Calculated properties

CaZr2Ir2 (space group I4/mmm) / DFT-LDA / density of electronic states g(E) within roughly 0.2 eV on either side of the Fermi level 0.732 states/eV per atom
Pt2SSeTe2 (space group R3m) / HSE06 hybrid DFT / density of electronic states g(E) within roughly 0.2 eV on either side of the Fermi level 0.303 states/eV per atom